Task: estimate the SevenNet-0 (machine-learned potential) result for tetragonal Cr7Al (space group No. 139) (remark: without LO-TO splitting).
Answer: maximum zone-center phonon frequency (no LO-TO splitting) 347 cm-1

Task: estimate the DFT-r2SCAN result for cubic K3SbO4 (space group No. 218).
Answer: electron band mass 0.50 m_e

Task: estimate the PET-MAD-S 1.6 (machine-learned potential) result for cubic TiRh3 (space group No. 221) (shear strain of +5.4% between the [110] and [001] directions).
Answer: strain energy 20.88 meV atom⁻¹ and shear stress component 8.742 GPa

Task: estimate the DFT-PBEsol result for trigonal Mg6Rh2Pt (space group No. 164) (-2% (0001) biaxial strain).
Answer: reflectance at 589 nm 54.60 %, 589 nm refractive index 2.331, extinction coefficient k at 589 nm 3.073, 193 nm refractive index 0.949 and extinction coefficient k at 193 nm 1.597